Simulation summary

## cubic Sc2O3 in Ia-3, Se on O's site
DD-RSH-CAM results
remark: this charge state isn't settled
shortest Se–Sc separation, defect charge 0: 2.38 Å
displacement of Se from the lattice site in charge state 0: 0.41 Å
shortest Se–Sc separation, defect charge -2: 2.38 Å
displacement of Se from the lattice site in charge state -2: 0.38 Å